Calculated properties

Within SevenNet-0 (machine-learned potential), AlCu2Ag in P4mm (remark: doubtful: it relaxed to a cell whose proportions differ from the given one's by over 8%) is found to have an elastic stiffness c11 of 113.2 GPa, an elastic stiffness c12 of 124.8 GPa, an elastic stiffness c13 of 109.2 GPa, an elastic stiffness c33 of 141.9 GPa and an elastic stiffness c44 of 47.76 GPa.
ZrCoC in P-62m was studied in SevenNet-0 (machine-learned potential), where its elastic stiffness c11 equals 120.5 GPa, its elastic stiffness c12 equals 231.5 GPa, its elastic stiffness c13 equals 163.6 GPa, its elastic stiffness c33 equals 254.6 GPa and its elastic stiffness c44 equals 75.16 GPa.
HfZnN2 in R-3m was studied in PET-OMAD-S (machine-learned potential), where its elastic stiffness c11 equals 289.4 GPa, its elastic stiffness c12 equals 92.20 GPa, its elastic stiffness c13 equals 93.96 GPa, its elastic stiffness c33 equals 500.1 GPa and its elastic stiffness c44 equals -6.65 GPa.
Within PET-OMat-S (machine-learned potential), SrCo2N2 in I4/mcm (remark: doubtful: the cell is unstable against strain in DFT) is found to have an elastic stiffness c11 of 260.1 GPa, an elastic stiffness c12 of 288.3 GPa, an elastic stiffness c13 of 18.99 GPa, an elastic stiffness c33 of 98.10 GPa and an elastic stiffness c44 of 15.01 GPa.